Calculated properties

Task: estimate the HSE06 ΔSCF on r2SCAN+rVV10 geometries result for a surface Zr atom (bonded to 6 O, and to I of the adsorbate; 1.3 Å below the adsorbate-free surface's top heavy atom; one of 3 alike) beside reacted SiH2I2 (split into H2ISi (on O and Zr) and I (on Zr)) on clean monoclinic ZrO$_{2}$($\bar{1}$11) surface (coverage 0.75 per nm²) (remark: its lab check passed, but had no case like this; its calibration, in a metal, may not carry over; other products may be lower; less sure for a transition metal in a compound).
Answer: Zr 3d5/2 XPS peak position on a binding-energy scale zeroed at the adsorbate-free surface's vacuum level and calibrated with one measured line 186.72 eV